Simulation summary

## tetragonal Sr₈As₅I in I4̄, no. 82
HSE results
calculated least direct gap: 2.13 eV
calculated band gap with spin-orbit coupling: 2.04 eV
calculated least direct gap with spin-orbit coupling: 2.04 eV

## tetragonal Hf₂Pt₂AlBi in I4̄2d, no. 122
r²SCAN results
mean electron effective mass: 0.69 electron masses

## tetragonal Ca₂CuAu₃Sn₄ in P4̄m2, no. 115
r²SCAN results
plasma frequency: 5.33 eV
rms Fermi velocity: 8.38 ×10⁵ m/s
resistivity times mean free path: 15.0 ×10⁻¹⁶ Ω m²
lowest plasma frequency: 5.14 eV
highest plasma frequency: 5.42 eV
resistivity times mean free path along best axis: 14.1 ×10⁻¹⁶ Ω m²

## monoclinic TlBeBr₃ in C2/m, no. 12
r2SCAN+rVV10 shifted to the HSE06 gap results
onset of direct absorption at 1 per μm: 4.83 eV
calculated onset above band gap: 0.41 eV
onset of direct absorption at 10 per μm: 5.17 eV
direct absorption at 589 nm: 0.00 per μm
efficiency of an ideal solar cell 0.5 μm thick by direct absorption: 0.0 %

## C2H3KS3 in P21/c
r2SCAN+rVV10 results
bulk modulus: 12 GPa

## Sr2FeGa3 in P63/mmc
r²SCAN results
colour CIELAB (L*): 78
colour CIELAB (a*): 2
colour CIELAB (b*): 9
colour CIELAB (C*): 9

## orthorhombic Y₂ScCu in Pnma, no. 62
r²SCAN results
interband ε2 (0.5 eV): 50
interband ε2 (0.75 eV): 42
interband ε2 (1 eV): 34
interband ε2 (1.25 eV): 31
interband ε2 (1.5 eV): 27
interband ε2 (2 eV): 19

## monoclinic V₂Ni₈Pt in C2/m, no. 12
r²SCAN results
volume: 11 Å³ per atom